Calculations on Ni-site Al at the [1-10] symmetric tilt Σ3 (111) grain boundary in CsCl-type NiAl (Ni site at 1.2 Å from the GB plane, 1 antisite/0.57 nm²) with r2SCAN meta-GGA (remark: not checked against measurements) yield a solute segregation energy, referenced to a substitutional site in bulk NiAl (negative values favour segregation) of -0.70 eV.